Simulation summary

η-Sn₄Au (Ccce, no. 68) (+1.6% strain along [100], no Poisson relaxation) was studied in PET-OMAD-S (machine-learned potential), where its wavenumber of the lowest-lying optical phonon at the Brillouin zone centre (negative if imaginary) equals 34.20 1/cm.